Computed values

crystal	system	method	remark	result
Ca-substituted wurtzite ZnO (41.7% cation-site substitution)	fully relaxed, single Zn28Ca20O48 SQS, single domain	PBEsol	the same calculation in r2SCAN+rVV10 missed its lab check; uncertain, as one strain is very soft	piezo coefficient d33 105.6 pm/V; piezo coefficient d31 -41.3 pm/V; piezo coefficient d15 -10.5 pm/V
wurtzite Al0.75Sc0.25N with Si on 2.08% of the cation sites and C on 2.08% of the anion sites	fully relaxed, single Al35Sc12SiCN47 SQS, single domain	HSE06	the same calculation in r2SCAN+rVV10 missed its lab check	piezo coefficient d33 15.7 pm/V; piezo coefficient d31 -5.7 pm/V; piezo coefficient d15 -2.3 pm/V; clamped-film piezoelectric coefficient d33,f along c 9.61 pm/V
polar orthorhombic Hf0.5Zr0.5O2 whose cation sites are 6.25% Al and 3.12% Si, with 1.56% of the O sites vacant to compensate	zero stress, single Zr15Hf14Al2SiO63 SQS, single domain, axis 1 ∥ long axis, axis 3 ∥ P (fluorite reference)	LDA	not checked against measurements; uncertain, as one strain is very soft	piezo coefficient d33 -2.5 pm/V; piezo coefficient d31 -1.8 pm/V; piezo coefficient d32 -3.1 pm/V; piezo coefficient d15 -10.1 pm/V; piezo coefficient d24 12.3 pm/V
polar Pca2₁ Hf0.5Zr0.5O2 containing Mg on 6.25% of cation sites together with compensating O-site vacancies on 3.12% of O sites	zero stress, single Hf15Zr15Mg2O62 SQS, single domain, axis 1 ∥ long axis, axis 3 ∥ P (fluorite reference)	HSE06	not checked against measurements	piezo coefficient d33 -0.6 pm/V; piezo coefficient d31 -2.1 pm/V; piezo coefficient d32 -1.9 pm/V; piezo coefficient d15 -1.0 pm/V; piezo coefficient d24 7.6 pm/V; clamped-film piezoelectric coefficient d33,f along c -1.74 pm/V
Al,V-codoped polar orthorhombic HfO2 (Pca2₁) with 3.12% Al and 3.12% V on the cation sites	zero stress, single Hf30AlVO64 SQS, single domain, axis 1 ∥ long axis, axis 3 ∥ P (fluorite reference)	r2SCAN	not checked against measurements	piezo coefficient d33 -1.8 pm/V; piezo coefficient d31 -9.2 pm/V; piezo coefficient d32 -1.0 pm/V; piezo coefficient d15 -9.1 pm/V; piezo coefficient d24 9.3 pm/V; clamped-film piezoelectric coefficient d33,f along c -4.02 pm/V
wz-AlN:Zn,Zr with 8.33% Zn and 8.33% Zr as percentages of all cation sites	fully relaxed, single Al40Zn4Zr4N48 SQS, single domain	r2SCAN+rVV10	this method missed its lab check	piezo coefficient d33 7.7 pm/V; piezo coefficient d31 -3.1 pm/V; piezo coefficient d15 -3.2 pm/V; clamped-film piezoelectric coefficient d33,f along c 5.46 pm/V
wurtzite AlN with La on 25% of the cation sites, with the dopants confined to every second basal plane	stress-free, Al36La12N48 cell, single domain	PBEsol	the same calculation in r2SCAN+rVV10 missed its lab check	piezo coefficient d33 5.5 pm/V; piezo coefficient d31 -2.8 pm/V; piezo coefficient d15 -21.2 pm/V; clamped-film piezoelectric coefficient d33,f along c 3.45 pm/V
Ga,Ta-codoped polar orthorhombic ZrO2 (Pca2₁) with 6.25% Ga and 6.25% Ta on the cation sites	zero stress, single Zr28Ga2Ta2O64 SQS, single domain, axis 1 ∥ long axis, axis 3 ∥ P (fluorite reference)	r2SCAN+rVV10	not checked against measurements	piezo coefficient d33 -2.5 pm/V; piezo coefficient d31 -5.6 pm/V; piezo coefficient d32 -3.3 pm/V; piezo coefficient d15 -4.7 pm/V; piezo coefficient d24 11.0 pm/V; clamped-film piezoelectric coefficient d33,f along c -4.98 pm/V
polar orthorhombic (Pca21) ZrO2 with Zn on 9.38% of the cation sites and compensating vacancies on 4.69% of the O sites	stress-free, one quasi-random Zr29Zn3O61 cell, single domain, axis 1 the long one and 3 along the polarization as counted from fluorite	HSE06	not checked against measurements	piezo coefficient d33 -0.7 pm/V; piezo coefficient d31 -1.9 pm/V; piezo coefficient d32 -2.5 pm/V; piezo coefficient d15 -3.3 pm/V; piezo coefficient d24 7.9 pm/V; clamped-film piezoelectric coefficient d33,f along c -2.26 pm/V
12.5% Si-substituted polar orthorhombic ZrO2 (Pca21) with layer-by-layer dopant filling of adjacent cation planes normal to a	zero stress, Zr28Si4O64 supercell, single domain, axis 1 ∥ long axis, axis 3 ∥ P (fluorite reference)	HSE06	not checked against measurements; functionals disagree widely	piezo coefficient d33 -1.6 pm/V; clamped-film piezoelectric coefficient d33,f along c -3.03 pm/V
polar orthorhombic (Pca21) ZrO2 with Sr on 3.12% of the cation sites and Ta on 6.25% of the cation sites	stress-free, one quasi-random Zr29Ta2SrO64 cell, single domain, axis 1 the long one and 3 along the polarization as counted from fluorite	HSE06	not checked against measurements	piezo coefficient d33 -1.6 pm/V; piezo coefficient d31 -5.6 pm/V; piezo coefficient d32 -2.3 pm/V; piezo coefficient d15 -4.0 pm/V; piezo coefficient d24 8.1 pm/V; clamped-film piezoelectric coefficient d33,f along c -3.79 pm/V
titanium-doped HfO2 in the polar Pca2_1 phase, Ti on 18.8% of cation sites	zero stress, single Hf26Ti6O64 SQS, single domain, axis 1 ∥ long axis, axis 3 ∥ P (fluorite reference)	LDA	not checked against measurements; uncertain, as one strain is very soft; functionals disagree widely	piezo coefficient d33 -2.2 pm/V
polar orthorhombic ZrO2 whose cation sites are 3.12% La and 3.12% Ga, with 1.56% of the O sites vacant to compensate	zero stress, single Zr30LaGaO63 SQS, single domain, axis 1 ∥ long axis, axis 3 ∥ P (fluorite reference)	r2SCAN	not checked against measurements	piezo coefficient d33 -2.4 pm/V; piezo coefficient d31 -3.0 pm/V; piezo coefficient d32 -4.0 pm/V; piezo coefficient d15 -3.1 pm/V; piezo coefficient d24 7.3 pm/V; clamped-film piezoelectric coefficient d33,f along c -4.50 pm/V
polar Pca2₁ ZrO2 containing Be on 3.12% of cation sites together with compensating O-site vacancies on 1.56% of O sites	zero stress, single Zr31BeO63 SQS, single domain, axis 1 ∥ long axis, axis 3 ∥ P (fluorite reference)	r2SCAN	not checked against measurements; uncertain, as one strain is very soft	piezo coefficient d33 -4.4 pm/V; piezo coefficient d31 -2.4 pm/V; piezo coefficient d32 -4.3 pm/V; piezo coefficient d15 -0.7 pm/V; piezo coefficient d24 9.4 pm/V
wz-AlN:Sr,Sn with 4.17% Sr and 4.17% Sn as percentages of all cation sites	fully relaxed, single Al44Sr2Sn2N48 SQS, single domain	LDA	the same calculation in r2SCAN+rVV10 missed its lab check	piezo coefficient d33 6.9 pm/V; piezo coefficient d31 -2.8 pm/V; piezo coefficient d15 -4.1 pm/V; clamped-film piezoelectric coefficient d33,f along c 4.99 pm/V
wurtzite AlN with charge-compensating vacancies on 4.17% of cation sites and 4.17% of N sites	single-domain configuration, supercell of Al46N46, σij = 0 for all components	HSE06	-	piezo coefficient d33 6.5 pm/V; piezo coefficient d31 -2.5 pm/V; piezo coefficient d15 -2.4 pm/V; clamped-film piezoelectric coefficient d33,f along c 4.93 pm/V